Computed values

Crystal, Symmetry, Functional, E − E(Immm) [meV atom⁻¹]
Mo3Ti, No. 123, PET-OMAD-S (machine-learned potential), 36.80